orthorhombic Al2Ti (Cmmm), O-vacancy pair (O(i)–V(Al)), Al vacancy on Wyckoff position 4j, cell setting a < b / r2SCAN + defect scattering theory (remark: not checked against measurements) / direction-averaged residual resistivity per atomic percent in the dilute limit 38.8 μΩ cm per at.% / dρ_0,a/dc (c → 0) 29.5 μΩ cm per at.% / dρ_0,b/dc (c → 0) 36.0 μΩ cm per at.% / residual resistivity increase per at.% of defects along [001], dilute limit 51.0 μΩ cm per at.%
wurtzite GaN (P63mc), As on N's site next to P on N's site, charge +1, spin 1/2, about C1 symmetry, nucleus: Ga with 3 N at 1.92 to 1.93 Å and 1 As at 2.29 Å, 2.29 Å from the atom with the most spin, the higher in isotropic coupling's size of 2 such / PBEsol on HSE06 geometries (remark: the isotropic part lacks core polarization) / isotropic hyperfine parameter a(⁶⁹Ga) -23.5 MHz / Ga-69 dipolar hyperfine constant A_dip (A∥ = A_iso + 2A_dip) -1.13 MHz
single Cu adatom on the Al_0.75Sn_0.25 top layer of Al(111) / r2SCAN+rVV10 in VASP (remark: not checked against measurements; the adatom is metastable, as it's lower once it enters or rearranges the surface; the added element's arrangement is assumed) / ΔE_hop, easy direction 0.624 eV
4H-silicon carbide (P63mc), Be at the Si position adjacent to vanadium at the Si position, 4H polytype, charge -2, spin 1/2, on the hexagonal site of Si and the quasi-cubic site of Si, about Cs symmetry, nucleus: Si with 4 C at 1.85 to 1.89 Å, 2.96 Å from the atom with the most spin, mean of 2 alike / r2SCAN on HSE06 geometries (remark: the isotropic part lacks core polarization) / A_iso(²⁹Si) -31.1 MHz / axial component b of the ²⁹Si hyperfine tensor (A∥ = a + 2b) -1.49 MHz
amorphous SiO2 with 4.1 F per nm², etch step (*O)2SiF2 + CF3(g) → (*O)SiF2(CF3) + *O• (CF3• breaking the Si-O back bond, from the Si side; once the site has reacted with 1 HF), at a site where one Si atom starts bonded to F at 1.56, F at 1.57, O at 1.60, O at 1.60 Å, 1.45 nm² cell / HSE06-D3(BJ)//r2SCAN+rVV10 with a CCSD(T) cluster correction (remark: not checked against measurements; one patch of a glass that a learned potential made; one site of one small amorphous model; the surface is metastable, as it has a lower form) / reactant adsorption energy before reaction (negative means binding) -0.18 eV / ΔE_rxn (separated reactants → product) 2.43 eV
an O vacancy near the interface of nitrided SiO2 on 4H-SiC(11-20), 4.6 Å into the amorphous SiO2 from interface 1, at a site bonded to 2 Si / hybrid DFT (HSE06) (remark: one site in one model; one charge is only metastable; this method missed its lab check; includes rebonding) / ΔQ = (Σ m_i ΔR_i²)^½ between charge states +2 and 0 17.9 amu^½ Å
reaction Ir(EtCp)(chd)* → Ir(chd)* + (EtCp)* on Ir(111) precovered with 5.6 NH per nm², 1.61 nm² cell, chd: 1,3-cyclohexadiene / RPBE//rev-vdW-DF2 (remark: counts from the reactant's rearranged layer; the top may be too high, as its layer is in a higher form than the reactant's; the search may have missed a lower arrangement of the layer; the path may rise further; only an estimate, as no saddle converged) / TS energy vs. gas-phase reactant 2.49 eV
Ni (Fm-3m), Ag migration by the vacancy mechanism, path: the lowest for long-range travel, on Ni's site, paired with a vacancy of Ni / RPBE (remark: this method missed its lab check) / volume of migration, defined as +∂E_m/∂p 1.9 Å³ / rate of change of the diffusion barrier with equibiaxial tensile strain in the (111) plane, lowest value over orientations -41 meV/% / dE_m/dε for in-plane biaxial strain, (111) plane (ε > 0 in tension, max. over orientations) -19 meV/% / lowest (signed) strain coefficient of the migration energy among orientations, under uniaxial tension along [100] -80 meV/% / upper limit over orientations of the slope of hopping barrier versus tensile strain, uniaxial loading along [100] 42 meV/%
Sn_4 on clean W-terminated WC(0001), minimum-energy configuration found, non-reacted with the surface / DFT-PBEsol (remark: the same calculation in r2SCAN+rVV10 missed its lab check; a larger cell may hold a lower, longer shape; the program warned about an electronic state) / binding energy per atom relative to free atoms (positive = bound) 4.76 eV
abstraction reaction ReCl5 + CH3 → ReCl4 + CH3Cl in the gas phase / CCSD(T)//ωB97X-D3(BJ) (remark: the same calculation in ωB97M-V missed its lab check on activation energies; strong spin-orbit coupling is left out; its basis overbinds saddles with such heavy atoms, so the barrier is probably too low) / enthalpy of activation at 298 K relative to the separated reactants on the quartet path 12.2 kJ/mol
pristine rutile TiO2(110), reaction Ti* + 2 GaCl3(g) → [2 Ga in Ti's place, with 2 Cl adsorbed]* + TiCl4(g) at a top Ti atom (originally bonded to 5 O), 1.15 nm² surface cell / RPBE//r2SCAN+rVV10 (remark: not checked against measurements; sensitive to the slab's thickness; the new atom lies far from the old one's site) / reaction energy for the conversion step -0.04 eV
oxygen-vacancy–hydrogen complex near the interface of a-Al2O3-capped β-Ga2O3(-201), d_int = 5.0 Å (in a-Al2O3, from interface #1) / hybrid DFT (HSE06) (remark: one site in one model; a lower structure may be missing; not checked against measurements) / binding energy (positive if bound) relative to interstitial H 5.3 Å into the amorphous Al2O3 (Fermi level at the CBM of β-Ga2O3) 0.83 eV
bare ZrO2(001) (monoclinic, rearranged, 2.8 O replaced per nm², 2 F added per O removed), 1.07 nm² surface cell / r2SCAN+rVV10 / valence band maximum of the slab's upper half relative to vacuum -8.00 eV / local LUMO energy in the slab's upper half (vacuum level as zero) -3.49 eV
OH on δ-Ni2Si(100) in the b < a < c setting, Ni-terminated, precovered with Si (13.4 nm⁻²), surface cell area 1.05 nm² / rev-vdW-DF2 (remark: the surface itself rearranges) / adsorbate net charge from Bader charge analysis -0.82 e / adsorbate-induced work function change -0.06 eV / maximum harmonic vibrational wavenumber of the adsorbate 3611 cm⁻¹
a-InGaZnO (In:Ga:Zn = 5:1:6), Ga atom (bonded to 4 O; 3.86 Å from the defect) at interstitial H (charge +1; as a hydroxyl; nearest metals Zn at 2.4 Å, Ga at 2.5 Å, In at 2.7 Å, In at 2.7 Å and In at 3.0 Å) / HSE06 on r2SCAN geometries (remark: such values missed their lab check; a learned potential made the glass; includes a lasting rearrangement of the glass) / quadrupole interaction constant C_Q of the ⁷¹Ga nucleus 20.9 MHz
water-induced splitting of the Si–N linkage of SiF3-NHSiH3 (a molecular model of silicon nitride) in aqueous media, associative reaction in pure water with 4 more waters included explicitly / PBE0-D3(BJ)/SMD//B3LYP-D4 (remark: this method missed its lab check; in ωB97M-V/SMD it lies below a neighboring minimum, so is no barrier from that side) / ΔG(separated reactants → TS2) at 25 °C (H transfer) 4.7 kJ/mol
indium zinc oxide (amorphous, 1 In per 5 Zn), O atom (bonded to 4 Zn at 1.97 to 2.15 Å), pristine, quenched model 3 / DFT (r2SCAN) (remark: such values missed their lab check; a learned potential made the glass) / C_Q (e²qQ/h) of ¹⁷O -3.12 MHz / quadrupole asymmetry parameter η 0.22
dissociation of adsorbed SiH2I2 into SiH2I* and I* on Si-terminated NbSi2(10-12) bearing 3.9 N(CH3)2 per nm², surface cell area 1.53 nm² / harmonic transition-state theory on r2SCAN+rVV10//rev-vdW-DF2 (remark: the same calculation in rev-vdW-DF2 missed its lab check on clean surfaces' barriers; the layer rearranges into a higher form than its reference, and a lower one may exist; only an estimate, as no saddle converged) / 300 °C reverse rate constant per site at unit coverages, log10(k/s⁻¹) -3.8
In2O3 (Ia-3) with Se on 1.04% of the O sites (4.8×10²⁰ cm⁻³), periodic array of neutral dopants, at the undoped r2SCAN lattice, no spin-orbit coupling / DFT (r2SCAN) (remark: not checked against measurements) / calculated lowest in-gap impurity band centre, E − E_VBM 0.30 eV / calculated bottom of the lowest impurity band in the gap, above the valence band edge 0.18 eV / calculated maximum energy of the lowest defect band in the gap above the valence band edge 0.43 eV / lowest gap impurity band occupation 100 % / selenium share of the lowest impurity-derived band in the band gap 25 % / percentage of the lowest in-gap impurity band on the neighbors of Se 8 %
Gd-doped polar orthorhombic ZrO2 (Pca2₁) with Gd on 12.5% of cation sites and charge-compensating vacancies on 3.12% of O sites, coherent with the (001) plane of the polar phase at 0% biaxial strain, in its own most stable orientation, one SQS supercell (Zr28Gd4O62) / DFT (LDA) (remark: not checked against measurements) / shortest lattice parameter of the pseudocubic cell 5.064 Å / pseudocubic lattice parameter b_pc, with a_pc ≤ b_pc ≤ c_pc 5.115 Å / max(a_pc, b_pc, c_pc) 5.228 Å
the aqueous oxidation of the Si-Si bond of Si(OH)F-Si on an edge of a ten-atom cage cut from silicon and capped with H, as on a (100) face (a cluster model of silicon) by H2O2 with HF, 3 further explicit waters, etchant at 1 mol/L, its parts already together, multistep oxidation / PBE0-D3(BJ)/SMD//B3LYP-D4 (remark: this method missed its lab check) / ΔG‡ at 25 °C (maximum rise in G from the reactants or any prior minimum) 54.7 kJ/mol / log₁₀(k_TST/s⁻¹) per bond (25 °C, [preassociated etchant] = 1 M) 3.2
HCl adsorbate on Si-terminated Mo3Si(110) bearing 8.9 C atoms nm⁻², surface cell area 1.35 nm² / r2SCAN+rVV10//rev-vdW-DF2 (remark: the same calculation in rev-vdW-DF2 missed its lab check on clean surfaces; the surface itself rearranges; may include a further rebuilding of the surface) / E_ads (negative if bound) -0.33 eV / ΔE_ads relative to the clean surface (positive = weaker adsorption) -0.01 eV
gaseous Mg(EtCp)(OH), name: (ethylcyclopentadienyl)(hydroxo)magnesium / PBE0-D3(BJ)//ωB97X-D3(BJ) (remark: not checked against measurements; the ion is at best metastable) / adiabatic electron affinity E_ea 0.16 eV / vertical detachment energy of the anion 0.76 eV
the gas-phase addition MoO2(acac)2 + NH3 → Mo(NH2O)(acac)2(OH), acac: acetylacetonate / ωB97X-D3(BJ) / Hirshfeld stockholder charge of the first reactant's molybdenum atom 0.93 e / bond distance d(H–N) (reactant 2, reacting bond) 1.01 Å / BO_Mayer(H–N) of the reacting bond in reactant 2 1.00